DFT results

Within r2SCAN-D4/SMD//B3LYP-D4, aqueous-phase Ge–Cl scission of Ge(OH)3-Cl by the HF2⁻ ion (3 further explicit waters, etchant at 1 mol/L, associative path) (remark: this method missed its lab check; the change with temperature is unreliable) is found to have a log10 of the Eyring rate per bond in s⁻¹ (80 °C, 1 mol/L of etchant) of 9.9. A C atom (in a molecule with no bond to the surface; bonded to H and 2 N) of intact adsorbed imidazole on α-cristobalite SiO2(101) with 4.9 Q³ silanols/nm² (coverage 0.61 per nm²) was studied in PBEsol ΔSCF on r2SCAN+rVV10 geometries (remark: not checked against measurements), where its core-level C 1s binding-energy shift (relative to C bonded to H and 2 N in gaseous imidazole) equals -0.14 eV. an unsupported (111) nanosheet comprising 5 cationic layers of m-HfO2 (P21/c) (with 1 × (O replaced by 2 Cl) on each face per 49 Å² cell) was studied in r2SCAN+rVV10 (remark: not checked against measurements), where its mean bond length of O bound to 3 cations (at the surface) equals 2.14 Å, its mean Bader charge of O bound to 3 cations (at the surface) equals -1.33 e, its mean bond length of O bound to 4 cations (at the surface) equals 2.18 Å and its mean Bader charge of O bound to 4 cations (at the surface) equals -1.34 e. A Ga atom (bonded to 4 O; 3.97 Å from the defect) at an O vacancy (charge 0; the missing O was bonded to 2 In, 1 Ga and 1 Zn; nearest metals Ga at 1.6 Å, In at 1.7 Å, Zn at 2.1 Å, In at 2.5 Å and In at 3.5 Å) in amorphous oxide with a metal composition of In:Ga:Zn = 2:3:1 was studied in HSE06 on r2SCAN geometries (remark: such values missed their lab check; a learned potential made the glass), where its quadrupole coupling C_Q of ⁷¹Ga equals 11.1 MHz. Ru adatom on a free-standing 1H-WS2 monolayer containing a single top-layer S vacancy was studied in r2SCAN+rVV10 (remark: this method missed its lab check), where its binding energy (at its deepest site, against the free atom, positive if bound) equals 4.87 eV, its energy relative to the free atom (at the transition state for passing through) equals 0.18 eV, its energy relative to bulk Ru (at its deepest site) equals 1.80 eV, its energy relative to bulk Ru (at the transition state for passing through) equals 6.85 eV, its energy relative to an adatom on the pristine sheet (at its deepest site) equals -2.34 eV and its energy relative to an adatom on the pristine sheet (at the transition state for passing through) equals 2.71 eV. the gas-phase DI channel e⁻ + CuCl(CO) → 2e⁻ + Cu(CO)⁺ + Cl was studied in ωB97M-V//ωB97X-D3(BJ) (remark: not checked against measurements), where its thermochemical threshold energy at 0 K equals 11.50 eV. A Ga atom (neighbours O at 1.80, 1.80, 1.88 and 1.91 Å; nearest metal Zn at 2.97 Å; 2.62 Å from the defect) at an O vacancy (charge +2; the missing O was bonded to 2 In and 1 Ga; nearest metals In at 2.1 Å, In at 2.5 Å, Ga at 2.6 Å, Ga at 3.2 Å and Zn at 3.6 Å) in underdense amorphous InGaZnO4 of density 5.53 g/cm³ was studied in r²SCAN (remark: not checked against measurements; a learned potential made the glass; includes a lasting rearrangement of the glass; without the cell's charged background, about 0.2 eV higher per unit of positive charge; with the core hole its sign may differ), where its initial-state Ga 1s binding-energy shift (relative to its element's mean in the defect-free film) equals 0.18 eV and its initial-state Ga 1s binding-energy shift (relative to the same atom without the defect) equals 0.65 eV. Within rev-vdW-DF2//r2SCAN+rVV10, the reaction N-H* + SiMe(NMe2)3 → N-SiMe(NMe2)2* + HNMe2 (SiMe(NMe2)3 = tris(dimethylamino)(methyl)silane) on amorphous Si3N4 with surface densities of 4.3 NH2 and 4.3 NH per nm² (1.16 nm² cell) (remark: not checked against measurements; its edge-sharing tetrahedra may be unusually reactive; one patch of a glass that a learned potential made; the slab has a lower form) is found to have a reaction energy (from the separated reactants to the adsorbed products) of -0.92 eV, a reaction energy (from the separated reactants to the separated products) of -0.49 eV and a desorption energy of the gaseous product of 0.43 eV. Within harmonic transition-state theory on RPBE//rev-vdW-DF2, the reaction Mo((CH3)3CN)2(N(CH3)2)2* → Mo(CH3C(CH2)(CH3)N)((CH3)3CN)(N(CH3)2)2* + H* on Mo(110) precovered with 3.4 N(CH3)2 per nm² (1.75 nm² cell) (remark: the layer rearranges into a higher form than its reference, and a lower one may exist; may be too fast, as any rise to the separated fragments isn't counted; the reactant is unbound in this method, so this means little) is found to have a log10 of the forward rate constant in s⁻¹ (200 °C) of -51.1, a log10 of the forward rate constant in s⁻¹ (300 °C) of -41.3 and a log10 of the forward rate constant in s⁻¹ (400 °C) of -34.5. Tetrakis(ethylmethylamido)hafnium adsorbed on bare (110) face of tungsten (1.13 nm² cell) was studied in transition-state theory on r2SCAN+rVV10 (remark: crowded by its periodic images), where its Arrhenius activation energy of molecular desorption (250 °C) equals 3.83 eV, its log10 of the prefactor of molecular desorption in s⁻¹ (250 °C) equals 23.9, its log10 of the rate constant of molecular desorption in s⁻¹ (150 °C) equals -21.7, its log10 of the rate constant of molecular desorption in s⁻¹ (250 °C) equals -12.9, its log10 of the rate constant of molecular desorption in s⁻¹ (350 °C) equals -7.0 and its log10 of the rate constant of molecular desorption in s⁻¹ (450 °C) equals -2.8. Within scalar-relativistic r2SCAN, an isolated pair of neutral Al and Ba atoms (lowest electronic state found) is found to have an energy of the next electron configuration found above the lowest (0.8 Å apart) of 0.36 eV, an energy of the next electron configuration found above the lowest (0.9 Å apart) of 0.48 eV, an energy of the next electron configuration found above the lowest (1 Å apart) of 0.28 eV, an energy of the next electron configuration found above the lowest (1.1 Å apart) of 0.30 eV, an energy of the next electron configuration found above the lowest (1.2 Å apart) of 0.43 eV and an energy of the next electron configuration found above the lowest (1.3 Å apart) of 0.25 eV. Within TASK on r2SCAN geometries, GaN (space group P63mc) with 2.08% Cd occupancy of the Ga sites (9.2×10²⁰ Cd atoms per cm³) (periodic array of neutral dopants, at the undoped r2SCAN lattice, no spin-orbit coupling) (remark: not checked against measurements) is found to have a shift on doping of the lowest level into which the valence band edge splits (minority spin) of -0.272 eV, a spectral weight of the lowest level into which the valence band edge splits (minority spin) of 23 %, a shift on doping of the second-lowest level into which the valence band edge splits (minority spin) of 0.165 eV and a spectral weight of the second-lowest level into which the valence band edge splits (minority spin) of 74 %. Within HSE06 on r2SCAN+rVV10 geometries, planar-constrained hexagonal h-GaN with 8.33% of the cations replaced by Mg and 8.33% by Zr (stress-free, one quasi-random Ga40Mg4Zr4N48 cell) (remark: this method missed its lab check) is found to have a theoretical band gap (counting any defect levels) of 2.56 eV. Al0.67Sc0.33N with 8.33% cation-site Y doping in the layered-hexagonal (h-BN-type) phase, layers held planar (clamped to the wurtzite phase's (0001) plane at +3% biaxial strain, one quasi-random Al28Sc16Y4N48 cell) was studied in LDA (remark: the same calculation in HSE06 missed its lab check), where its theoretical band gap (counting any defect levels) equals 1.03 eV. Within r2SCAN+rVV10//rev-vdW-DF2, *CCF3 → *CCF2 + *F over Ir(111) (remark: the same calculation in rev-vdW-DF2 missed its lab check) is found to have an activation barrier from the adsorbed reactant of 1.17 eV. benzotriazole adsorbed on bare α-Al2O3(0001) (coverage 0.73 per nm², intact) was studied in ωB97M-V//r2SCAN+rVV10, where its adsorption energy (negative if bound) equals -1.96 eV. Mn on Ti's site at the I2 stacking fault on (0001) in Ti in P63/mmc was studied in r²SCAN (remark: this method probably overstates the magnetism), where its distance from Mn to its nearest atom (on the site nearest the fault plane) equals 2.88 Å, its distance from Mn to its nearest atom (far from the fault) equals 2.849 Å and its relaxation volume (far from the fault) equals -2.6 Å³. rutile TiO2 with 2 Y_Ti and 2 H_i per 8-f.u. cell (lowest arrangement found, stress-free, space group Ima2, the ideal rutile cell's axes a ≤ b, single domain at 0 K and fixed strain) was studied in GGA-PBEsol (remark: the same calculation in r2SCAN+rVV10 missed its lab check; undoped rutile TiO2 comes out much too soft), where its mean static permittivity equals 48.9, its static permittivity along a equals 42.0, its static permittivity along b equals 42.0 and its static permittivity along c equals 62.6. The H-H pair (H_i–H_i) in h-boron nitride in #194 (at the measured lattice, charge -1, spin 1/2, about C2h symmetry, nucleus: H with 1 H at 0.97 Å and 1 B at 1.41 Å, part of the defect and with the most spin, mean of 2 alike) was studied in HSE (remark: this charge is never the stable one), where its principal ¹H hyperfine value (smallest in size) equals 276 MHz, its principal ¹H hyperfine value (middle in size) equals 281 MHz and its principal ¹H hyperfine value (largest in size) equals 339 MHz. The initial uptake of (tert-butylimido)tris(dimethylamido)tantalum after the inhibitor aniline (100 Pa; a layer with a one-molecule gap in each cell wherever it stays) on bare W(110) surface relative to amorphous SiO2 with 4.1 OH nm⁻² (precursor at 10 Pa) was studied in transition-state theory on optB88-vdW//r2SCAN+rVV10 (no better than guessing on published processes) (remark: r2SCAN+rVV10 missed its lab check on sticking probabilities; first steps on ideal surfaces, not a film's selectivity; one patch of a glass that a learned potential made; the limits are for a further step that takes 1 s or no time; the slab has a lower form; this approach missed its lab check on selectivity; uptake on W(110) may be too high), where its lower limit of log10 of the uptake rate on W(110) over that on SiO2 (250 °C) equals -3.5, its lower limit of log10 of the uptake rate on W(110) over that on SiO2 (350 °C) equals -6.6, its upper limit of log10 of the uptake rate on W(110) over that on SiO2 (250 °C) equals 0.0 and its upper limit of log10 of the uptake rate on W(110) over that on SiO2 (350 °C) equals 0.0. Within RPBE on r2SCAN+rVV10 geometries, Cs adatom on free-standing 1L 1H-WSe2 with one V_W point defect (remark: the same calculation in r2SCAN+rVV10 missed its lab check) is found to have a binding energy (at its deepest site, against the free atom, positive if bound) of 2.30 eV, an energy relative to the free atom (at the transition state for passing through) of 3.12 eV, an energy relative to an adatom on the pristine sheet (at its deepest site) of -1.68 eV and an energy relative to an adatom on the pristine sheet (at the transition state for passing through) of 3.75 eV. Within r2SCAN + harmonic transition-state theory, a Ge dangling bond (backed by three Si) near the interface of SiO2 on relaxed Si0.75Ge0.25(001) (0.5 Å into the Si0.75Ge0.25 from interface 2, total charge +1, reaction: Ge-H + H on an anion → bare Ge + H2) (remark: one path at one site in one model; only H's modes are counted; no tunnelling; the same calculation in HSE06 missed its lab check) is found to have a kinetic isotope effect on the forward rate, hydrogen over deuterium (at 125 °C) of 2.7, a kinetic isotope effect on the forward rate, hydrogen over deuterium (at 400 °C) of 1.9, a kinetic isotope effect on the reverse rate, hydrogen over deuterium (at 125 °C) of 1.7 and a kinetic isotope effect on the reverse rate, hydrogen over deuterium (at 400 °C) of 1.8. Within harmonic transition-state theory on RPBE//rev-vdW-DF2, CH3CCHCCH2* dissociation into CH3CCH* and CH2C* on the Al/Rh-terminated RhAl(110) surface (remark: the barrier may be too low, as DFT didn't follow the whole path) is found to have a log10 of the forward rate constant in s⁻¹ (200 °C) of 1.5, a log10 of the forward rate constant in s⁻¹ (300 °C) of 3.6, a log10 of the forward rate constant in s⁻¹ (400 °C) of 5.1 and a log10 of the backward rate constant in s⁻¹ (300 °C, per site at unit coverages) of 2.8. Within r2SCAN + Boltzmann transport with a constant mean free path, AuBe5 in F-43m (r2SCAN structure) (remark: this method missed its lab check) is found to have an ordinary weak-field Hall coefficient at 295 K (negative if electron-like) of -1.32 ×10⁻¹⁰ m³/C. A Zn atom (bonded to 4 O; 3.31 Å from the defect) at interstitial H (charge -1; as a hydroxyl; nearest metals Zn at 2.5 Å, Ga at 2.5 Å, In at 2.6 Å, Zn at 2.6 Å and Zn at 2.9 Å) in amorphous oxide with a metal composition of In:Ga:Zn = 1:3:6 was studied in r²SCAN (remark: such values missed their lab check; a learned potential made the glass; metals trap two of the electrons, and in HSE06 such forms are almost never as stable as charge +1; includes a lasting rearrangement of the glass), where its quadrupole coupling C_Q of ⁶⁷Zn equals 32.2 MHz and its field-gradient asymmetry η equals 0.17. one palladium atom on an unsupported 1T-phase HfSe2 monolayer with one selenium vacancy on the upper side was studied in rev-vdW-DF2 on r2SCAN+rVV10 geometries (remark: the same calculation in r2SCAN+rVV10 missed its lab check), where its binding energy (at its deepest site, against the free atom, positive if bound) equals 4.79 eV, its energy relative to the free atom (at the transition state for passing through) equals -3.08 eV, its energy relative to an adatom on the pristine sheet (at its deepest site) equals -1.42 eV and its energy relative to an adatom on the pristine sheet (at the transition state for passing through) equals 0.28 eV. gaseous SbH2 (name: antimony dihydride) was studied in ωB97M-V//ωB97X-D3(BJ), where its Sb 5p share of the extra electron's orbital in the relaxed anion equals 99 % and its root-mean-square radius of the extra electron's orbital in the relaxed anion equals 2.0 Å. Within r2SCAN + Kubo-Greenwood on PBEsol geometries, randomly distributed substitutional Zr on Si sites in ZrSi2 (zirconium disilicide) in #63 (5.9 per 100 lattice sites, or 9% of the Si sites, atoms at rest, averaged over directions) (remark: not checked against measurements; the lattice partly rebuilt itself on relaxing) is found to have a residual resistivity of 189 μΩ cm and a residual resistivity per defect concentration of 32 μΩ cm per % of sites. P substituting for As (PAs) in InAs (indium arsenide) (with the pure elements as reservoirs) was studied in r2SCAN+rVV10 with HSE06 band edges (remark: not checked against measurements), where its formation energy with Fermi level in mid gap equals 0.05 eV and its most stable charge with Fermi level in mid gap equals 0.00 e. Within HSE06 ΔSCF on r2SCAN geometries, the O atom (of those within 4 Å) whose 1s level changes most at interstitial H (charge -1) in amorphous In-Ga-Zn oxide (In:Ga:Zn = 10:1:1) (remark: not checked against measurements; a learned potential made the glass; without the cell's charged background, about 0.2 eV higher per unit of positive charge; some sites include a lasting rearrangement of the glass; most sites probably have a lower form) is found to have a core-level O 1s binding-energy shift (relative to its element's mean in the defect-free film, mean over 15 sites) of -0.13 eV, a core-level O 1s binding-energy shift (relative to its element's mean in the defect-free film, lowest of 15 sites) of -0.86 eV, a core-level O 1s binding-energy shift (relative to its element's mean in the defect-free film, highest of 15 sites) of 0.78 eV, a core-level O 1s binding-energy shift (relative to its element's mean in the defect-free film, mean over the 6 sites where it's bonded to 3 In) of -0.56 eV, a core-level O 1s binding-energy shift (relative to its element's mean in the defect-free film, mean over the 4 sites where it's bonded to 3 In and 1 Ga) of 0.21 eV and a core-level O 1s binding-energy shift (relative to its element's mean in the defect-free film, mean over the 3 sites where it's bonded to 4 In) of 0.22 eV. The reaction Hf(NO3)4 → HfN4O12* (with its ring open) at a full inhibitor layer of acetic acid (bound by AcOH → C2H3O2* + ½ H2; 7.6 per nm²) on bare (0001) face of ruthenium (1.57 nm² cell) was studied in optB88-vdW//r2SCAN+rVV10 (remark: not checked against measurements; a product has no bond to the surface, and might desorb; includes a rearrangement of the surface; the inhibitors move aside, over an unknown barrier), where its reaction energy (from the separated reactants to the adsorbed products) equals -2.48 eV. Within ωB97M-V//r2SCAN+rVV10, HCl adsorbed on GaN(0001), with three F for every four top Ga atoms (coverage 0.95 per nm², reacted: split into Cl (on Ga) and H (on F), 1 Cl-H bond opened) (remark: not checked against measurements; the slab has an unscreened polarization field; other products may be lower) is found to have a reactive adsorption energy from the gas (negative if exothermic) of -1.44 eV.